Computed values

r²SCAN run on FePS (space group No. 10) finished: partial DOS of Fe 3d states at EF per eV and Fe atom = 0.20, partial DOS of P 3p states at EF per eV and P atom = 0.031, partial DOS of S 3p states at EF per eV and S atom = 0.048